Calculated properties

PBEsol ΔSCF on HSE06 geometries run on a-HfO2/a-In2O3 stack, In atom (bonded to 4 O at 2.02 to 2.34 Å and 1 N at 2.17 Å; bonded to the added N; 2.2 Å into the amorphous In2O3 from the interface) at an O vacancy with 2 N in place of 2 O beside it (charge +3; spin moment 1 μB; 1.0 Å into the amorphous In2O3 from the interface) in a stack (remark: atoms' shifts narrowly missed their lab check; one small model of the interface; includes a wider rearrangement of the stack; an unsure alignment; atoms move off their sites; the defect has rebonded away from its first site) finished: initial-state In 3d binding energy shift relative to the same atom in the defect-free structure = 0.61 eV, final-state relaxation contribution to the In 3d BE shift vs. the same atom with no defect = -0.37 eV